First-principles data

C2H2 on the 0.25 ML fcc-O (2×2) precovered Ir(111) surface, coverage 0.98 per nm², intact / r2SCAN+rVV10 (remark: a bond of the surface opens) / slab deformation energy: 2.54 eV / ΔE_def of the adsorbate: 3.72 eV / ΔE_int of the deformed adsorbate and slab: -9.37 eV / ΔEc,nl on adsorption (nonlocal dispersion term): -0.27 eV / ΔZPE of adsorption: 0.16 eV / highest harmonic wavenumber of the adsorbate: 3089 1/cm
diamond cubic Si (Fd-3m), Re on Si's site, charge +1, spin 1, about Td symmetry, nucleus: Si with 4 Si at 2.35 to 2.37 Å, 3.88 Å from the atom with the most spin, mean of 12 alike / HSE06 (remark: a mean over unlike nuclei or directions; the isotropic part lacks core polarization) / isotropic hyperfine constant a(²⁹Si): -12.9 MHz / ²⁹Si anisotropic hyperfine parameter b (with A∥ = a + 2b): -1.62 MHz
NH3 adsorbed on the Rh(111) surface with 1.9 preadsorbed acetylacetonate ligands per nm², 1.57 nm² cell, acac: acetylacetonate / optB88-vdW//rev-vdW-DF2 (remark: the same calculation in rev-vdW-DF2 missed its lab check on clean surfaces) / chemisorption or physisorption energy (negative if bound): -1.29 eV
Si_DB–F complex (Si back-bonded to Ge, O and Si) close to the interface of the HfO2/SiO2 bilayer with Si0.75Ge0.25(001) fully strained to Si, 0.6 Å into the Si0.75Ge0.25 from interface 1, the upper (001) face of Si0.75Ge0.25 against SiO2 / r²SCAN (remark: one site in one model; the site was built around H, so may be tight; a lower structure may be missing; not checked against measurements) / passivation energy ΔE_pass w.r.t. molecular F2 at EF − E_VBM = Eg/2 in Si0.75Ge0.25 (< 0 if exothermic): -5.28 eV / passivation reaction energy (negative if exothermic) from HF, releasing 1/2 H2 (Fermi level at mid-gap of Si0.75Ge0.25): -2.46 eV
gas-phase dissociative ionization e⁻ + Rh(Me-amd)(C2H4) → Rh(Me-amd)⁺ + C2H4 + 2 e⁻, Me-amd: N,N'-dimethylacetamidinato / PBE0-D3(BJ)//ωB97X-D3(BJ) (remark: not checked against measurements) / Eth (thermochemical, 0 K): 8.21 eV
clean InP(001) with the (2×4) mixed-dimer reconstruction, reaction H2S(g) → SH* + H* (dissociative adsorption; SH goes to the In atom and H to the P atom) at the two atoms of one dimer (bare In and bare P), 2.77 nm² cell / r2SCAN+rVV10 / Bader charge of the reacting In atom at the transition state: 0.54 e / Bader charge of the reacting P atom at the transition state: -0.82 e / Bader charge of the reacting S atom at the transition state: -0.31 e / Bader charge of the reacting H atom at the transition state: 0.15 e
amorphous InGaZnO4 (cooled at 3 K/ps), In atom (with a share of the trapped electrons; neighbours O at 2.11, 2.26, 2.28 and 2.52 Å; nearest metal Ga at 2.64 Å; 2.87 Å from the defect) at interstitial H (charge -1; as a hydroxyl; nearest metals Ga at 2.4 Å, Ga at 2.4 Å, In at 2.6 Å, In at 2.7 Å and In at 2.9 Å) / LAK ΔSCF on r2SCAN geometries (remark: not checked against measurements; a learned potential made the glass; metals trap two of the electrons, and in HSE06 such forms are almost never as stable as charge +1; without the cell's charged background, about 0.2 eV higher per unit of positive charge) / core-electron binding energy shift ΔCEBE of In 3d from the In mean in the defect-free film: -0.33 eV
amorphous Ga-Zn-O with Ga:Zn = 1:1, O atom (neighbours Ga at 1.81 Å (which has 4 O), Ga at 1.83 Å (4 O), Zn at 2.04 Å (4 O); 2.28 Å from the defect) at an O vacancy (charge +2; the missing O was bonded to 1 Ga and 3 Zn; nearest metals Zn at 2.0 Å, Zn at 2.3 Å, Zn at 2.5 Å, Ga at 3.2 Å and Ga at 3.2 Å) / r²SCAN (remark: such values missed their lab check; a learned potential made the glass; includes a lasting rearrangement of the glass) / ¹⁷O QCC (C_Q): 5.69 MHz / quadrupolar asymmetry parameter ηQ: 0.53